PBEsol on r²SCAN+rVV10 geometries predicts that a ferroelectric Pca2_1 ZrO2(001) film sandwiched between Mo(110) electrodes under short-circuit conditions (8 cation planes thick, bcc Mo strained to fit the film, abrupt single-domain model, polarization counted from cubic fluorite, with 1/2 N added for each outermost cation at its top interface, at the top electrode) (remark: the same calculation in r2SCAN+rVV10 missed its lab check; includes any change in the interface's bonding) has a ΔφBn on switching P from pointing toward the electrode to pointing away from it of 0.58 eV.
binary-encounter-Bethe (BEB) theory on G0W0 levels//ωB97X-D3(BJ) gives gaseous SO2(OH) (name: hydroxodioxosulfur) (remark: this method missed its lab check) a peak electron-impact TICS of 7.48 Å².
RPBE predicts that [1-100] symmetric tilt grain boundary with (22-43) boundary plane in hcp Zr (remark: the same calculation in r2SCAN missed its lab check; may depend on the cell's size; the boundary is a wide layer) has an EGB of 0.573 J/m^2.
LDA on r²SCAN+rVV10 geometries gives an isolated slab with 6 metal-atom layers built from bulk P21/c ZrO2 in the (-111) orientation (with 2 H2O taken up on each face, doped with 1 Ti for Zr per 44 Å² cell, dopants in the second cation layer) (remark: not checked against measurements; sensitive to the arrangement of H) a doping-induced shift of the dopant-side vacuum level relative to the far-side vacuum level of 0.19 eV.
RPBE//r²SCAN+rVV10 gives the etch step (*Ge)2SiCl2 + H(g) → (*Ge)SiHCl2 + *Ge• (H• breaking the Si-Ge back bond, from the Si side; once the site has reacted with 1 Cl2) on Si0.5Ge0.5(100)(2×1) with two Cl per dimer (one on each atom) (starting coordination of one Si at the site: 2 Cl at 2.03, 2.09 Å + 2 Ge at 2.37, 2.43 Å, scissile bond 2.43 Å, A_cell = 1.22 nm²) (remark: r2SCAN+rVV10 missed its lab check on barriers; a lower path may exist; for an etchant aimed at that atom, though a free one may go elsewhere; includes the strain of a crowded layer; one random arrangement of the alloy; semilocal DFT tends to lower or remove radicals' barriers; the saddle may be that of another motion) an E_act (adsorbed reactants → TS) of 0.20 eV, a relative TS energy (separated reactants = 0) of 0.29 eV, an Ea,rev of 1.82 eV and an overall activation energy (maximum energy increase from any state to any subsequent state) of 0.29 eV.
rev-vdW-DF2 predicts that an ordered monolayer of the amine C18H39N (R-NH2 → RNH2*, R = octadecyl) on bare WC(0001), ending in W (1-molecule cell, 4.55 molecules/nm²) (remark: this kind of calculation missed its lab check; such tilts were far too large) has a tail-group tilt (from surface normal) of 39 deg.
TASK on r²SCAN geometries predicts that I-substituted cubic ZnS (F-43m) ([I] = 4.0×10²⁰ cm⁻³, 1.56% of S sites) (periodically repeated neutral dopants, lattice constants fixed at the undoped r2SCAN values, no SOC) (remark: not checked against measurements) has an εF − εc for the undoped host with a jellium background at matched electron concentration of 0.641 eV.
r²SCAN ΔSCF on r²SCAN+rVV10 geometries gives a surface O atom (bonded to 2 H and Ti; donating 2 H bonds to O; 0.3 Å above the adsorbate-free surface's top heavy atom) beside reacted HF (split into F (on Ti) and H (on O)) on hydroxyl-covered anatase TiO2(001) with a terminal OH density of 4.7 × 10¹⁴ cm⁻² (at a coverage of 0.78/nm²) (remark: its lab check passed, but had no case like this; the real surface's full reconstruction is left out; other products may be lower) an O 1s core ionization energy (relative to the vacuum level of the surface with no adsorbate, calibrated using one experimental peak) of 539.02 eV, a ΔBE(O 1s) vs. the substrate peak of 3.37 eV, an O 1s CLS in the initial-state approximation, relative to the substrate peak of 1.04 eV and a final-state term of ΔEB(O 1s) relative to the substrate peak of 2.33 eV.
DFT (r2SCAN) predicts that P at the Σ3 (112)[1-10] CTB in BCC W (substitutional at W site, 2.71 solute atoms/nm²) has a d_min(P-W) of 2.54 Å, a Bader charge on the phosphorus solute of -0.98 e and an additional expansion perpendicular to the boundary plane vs. the clean boundary of -0.10 Å.
LAK on r²SCAN geometries gives a Ga atom (bonded to 5 O at 1.85 to 1.99 Å) in Ga-Zn-O in the amorphous phase (Ga:Zn at. ratio 1:1) (undefected host, quenched structure no. 8) (remark: such values missed their lab check; a learned potential made the glass) a quadrupole interaction constant C_Q of the ⁷¹Ga nucleus of 14.1 MHz.
DD-PBE0 on HSE06 geometries predicts that Y on Hf's site next to interstitial H in monoclinic HfO2 (P21/c) (charge -1, spin 1/2, about C1 symmetry, nucleus: Hf with 7 O at 2.12 to 2.24 Å and 1 H at 2.33 Å, with the most spin) (remark: hardly checked against measurements for such a metal; this charge is never the stable one; the orbital term is left out, and may be large; the isotropic part lacks core polarization) has an isotropic hyperfine coupling constant of ¹⁷⁷Hf of -12.4 MHz and a ¹⁷⁷Hf dipolar HFC A_dip (A∥ = A_iso + 2A_dip) of 7.58 MHz.
ωB97M-V//ωB97X-D3(BJ) predicts that gaseous Pt(CH3O)2F4 has a ground-state spin degeneracy 2S+1 of 3.
ωB97X-D3(BJ) predicts that the reactant complex (RC) for the ligand-exchange reaction MoI4 + SiCl4 → MoClI3 + SiCl3I in the gas phase (in the S = 1 spin state) has a Mo–I distance (bond broken in the reaction) of 2.53 Å, a Mayer bond index of the Mo-I bond that the reaction cleaves of 1.26, a Si–Cl distance (bond broken in the reaction) of 2.02 Å, a Mayer bond index of the Si-Cl bond that the reaction cleaves of 1.22, a d(Mo–Cl) for the bond formed by the reaction of 4.02 Å and a molybdenum-chlorine bond order from Mayer analysis for the bond that the reaction forms of 0.02.
PBEsol on r²SCAN+rVV10 geometries predicts that a wurtzite-phase Al0.67Sc0.33N (0001) layer between two grounded Ru (0001) contacts (8 cation planes thick, ordered alloy with zigzag chains of the rarer cation, hcp Ru strained to fit the film, abrupt single-domain model, with 1/3 N removed for each outermost cation at its top interface, polarized toward the top interface) (remark: not checked against measurements) has an electric field across the film thickness (negative when opposing the polarisation) of -2.7 MV/cm.
DD-r²SCAN gives B-site Ti in zinc-blende BN (total magnetic moment 1 μB for q = 0 and 2 μB for q = -1) (remark: such values missed their lab check) a vertical emission energy for radiative electron capture at charge state 0 of 0.44 eV, a vertical photoionisation energy for electron release from charge state -1 of 1.44 eV, a vertical transition energy for radiative hole capture, initial charge state -1 of 5.24 eV and an optical ionization energy (vertical) for hole detrapping from charge 0 of 6.24 eV.
RPBE//rev-vdW-DF2 gives formation of cyclo[CCHCHCH(O)CHCH]* and H* from cyclo[CH(O)CHCHCHCHCH]* on the Ir(100) facet (remark: not checked against measurements) a ΔEr (each adsorbed species calculated separately) of 0.00 eV.
rev-vdW-DF2 gives CH2CHCH(ads) on (Al,Rh)-terminated RhAl(110) with AlCl(ads) already present at 5.9 nm⁻² (lateral cell area: 1.01 nm²) (remark: an adsorbed state may be short-lived) a net adsorbate charge (Bader partitioning of the electron density) of -0.87 e, an adsorption-induced work function change of 0.00 eV and a highest harmonic vibrational frequency of the adsorbate of 3099 cm⁻¹.
DFT (r2SCAN) predicts that layered hexagonal phase of ZnS with a magnesium cation fraction of 4.17%, constrained to stay flat (no applied stress, one SQS realization with cell contents Zn46Mg2S48) (remark: not checked against measurements) has a cell parameter a of 3.945 Å and a unit-cell parameter c of 5.964 Å.
r²SCAN-D4//ωB97X-D3(BJ) gives an intermediate of the gas-phase ligand exchange NbF5 + In(CH3)3 → Nb(CH3)F4 + In(CH3)2F (singlet, with both the old and the new bonds) (remark: not checked against measurements) a 298 K enthalpy referenced to the isolated reactants of -63.9 kJ mol⁻¹.
DFT (r2SCAN) gives Mg-Si codoped zincblende Al0.67Sc0.33N with 2.08% and 2.08% of the cations replaced, respectively (no applied stress, one SQS realization with cell contents Al30Sc16SiMgN48) (remark: not checked against measurements) a cell parameter a of 4.539 Å.
DFT (r2SCAN) predicts that an O atom (bonded to 2 In and 1 Zn; to 2 In, 1 Ga and 1 Zn without the defect; 3.75 Å from the defect) at interstitial H (charge +1; as a hydroxyl; nearest metals Ga at 2.3 Å, In at 2.8 Å, Ga at 3.0 Å, Zn at 3.1 Å and Ga at 3.2 Å) in a-InGaZnO (In:Ga:Zn = 1:4:1) (remark: not checked against measurements; a learned potential made the glass; includes a lasting rearrangement of the glass; without the cell's charged background, about 0.2 eV higher per unit of positive charge; with the core hole its sign may differ) has a ΔEB(O 1s, initial state) with respect to the pristine-film O average of -0.62 eV and a defect-induced initial-state shift in the O 1s binding energy of the same atom of -0.11 eV.
r²SCAN+rVV10 gives the band of the O-H stretch of weakly hydrogen-bonded OH bonded to Si (the lower in wavenumber of 2 such; one mode per cell) at the reacting site before the step O-H* + Si(nPr)Cl3 → O-SiCl3* + C3H8 on α-cristobalite SiO2(101) surface with 4.9 single silanol groups per nm² (A_cell = 1.6 nm²) an average bond length for the stretching mode of 0.968 Å, a longitudinal interatomic force constant (Cartesian IFC) of the bond of 47.1 eV/Å² and a H-bond contact distance between H and O of 2.30 Å.
optB88-vdW//rev-vdW-DF2 gives Ta(CH3)3Cl2* → Ta(CH3)2Cl2* + CH3* on Al-terminated Al3Ta(110) with 17.2 preadsorbed Al atoms/nm² (lateral cell area: 1.4 nm²) (remark: the same calculation in rev-vdW-DF2 missed its lab check on clean surfaces' barriers; it binds differently on the clean surface; DFT didn't follow the whole path; the clean surface's value is doubtful) a ΔΔE_TS (covered − clean, each vs. gas phase) of 0.36 eV.
DFT (r2SCAN) predicts that interstitial Rh (Rh(i)) diffusion in Nb (Im-3m) (remark: not checked against measurements; activation energies built on it missed their lab check) has a migration barrier in all three dimensions of 0.10 eV.
ωB97M-V/C-PCM//B3LYP-D4 gives the hydrolytic splitting of the Ge–Ge bond of the Ge model cluster Ge(GeH3)2(OH)-GeH3 in water with the help of H3PO4 (with 3 extra water molecules treated explicitly, 1 mol L⁻¹ etchant, direct pathway involving no adduct) (remark: this method missed its lab check; the change with temperature is unreliable; ωB97M-V's barriers for Ge and SiGe are far above those from measured etch rates) a log10 of the reaction rate per bond in 1/s from the Eyring equation at 80 °C with 1 M etchant of -13.0 and a log10 of the reaction rate per bond in 1/s from the Eyring equation at 160 °C with 1 M etchant of -10.2.
ωB97M-V/SMD//B3LYP-D4 gives the cleavage of the Si–N bond of the silicon nitride cluster model Si(NH2)3-NH2 by H3PO4 in aqueous solution (associative pathway, 4 additional explicit waters, etchant concentration 1 mol/L) (remark: this method missed its lab check) a product complex (PC) electronic energy relative to infinitely separated reactants of -218.8 kJ mol⁻¹.
r²SCAN+rVV10 predicts that rutile TiO2 with 3 B for Ti and 1 interstitial B in 16 formula units (lowest arrangement found, stress-free, space group P1) (remark: not checked against measurements; the rutile cell can't hold a distortion that may lower it) has a CN_eff(B) of 3.2 and a maximum atomic displacement of O relative to its ideal position of 0.50 Å.
transition-state theory with Eckart tunneling on ωB97M-V//ωB97X-D3(BJ) predicts that the gas-phase abstraction Pt(CH3)3Cp + NH2 → Pt(CH2)(CH3)2Cp + NH3 (remark: not checked against measurements) has a log10(k∞/cm³ molecule⁻¹ s⁻¹) at 100 °C of -16.4, a log10(k∞/cm³ molecule⁻¹ s⁻¹) at 200 °C of -15.9, a log10(k∞/cm³ molecule⁻¹ s⁻¹) at 300 °C of -15.5 and a log10(k∞/cm³ molecule⁻¹ s⁻¹) at 400 °C of -15.1.
RPBE gives an yttrium adatom on palladium (100) (remark: the same calculation in r2SCAN+rVV10 missed its lab check on metal adatoms; the program warned about an electronic state; the slab's magnetism may be an artefact) an adatom adsorption energy E_ads (gas-phase atom as zero, negative if bound) of -6.291 eV.
BEEF-vdW on rescaled rev-vdW-DF2 geometries predicts that Si-terminated CoSi2(111) with one Si atom in the surface plane replaced by Pd (remark: the same calculation in rev-vdW-DF2 missed its lab check on pure metals; the thin clean slab is slightly more stable with its upper planes slid) has a reaction energy ΔE for host + Pd(s) → Pd-substituted host + Si(s) of 0.83 eV and a ΔE_seg (this site minus the equivalent site at 6.1 Å depth) of -0.04 eV.
r²SCAN+rVV10 predicts that the band of the Ge-H stretch of GeH3 bonded to Si (the lower in wavenumber of 2 such; one mode per cell) at the reacting site after the step GeH4(g) → GeH3* + H* (at the two atoms of one dimer (bare Si and bare Sn)) on clean Si(001)-(2×1) surface (A_cell = 2.4 nm²) (remark: the product may have lower forms) has an average bond length for the stretching mode of 1.531 Å and a longitudinal interatomic force constant (Cartesian IFC) of the bond of 15.4 eV/Å².
ωB97M-V/SMD//B3LYP-D4 gives the aqueous cleavage of the Si-O bond of Si(C(CH3)3)(OH)2-OSiH3 (a cluster model of a low-k film or a silane's monolayer) by H3PO4 (3 further explicit waters, etchant at 1 mol/L, associative path) (remark: this method missed its lab check) a ΔE(IM3, adduct) relative to separated reactants of 11.3 kJ mol⁻¹, an electronic energy of the fourth saddle point (Si–O dissociation step) relative to the separated-reactant asymptote of 11.5 kJ mol⁻¹ and a product complex (PC) electronic energy relative to infinitely separated reactants of -40.3 kJ mol⁻¹.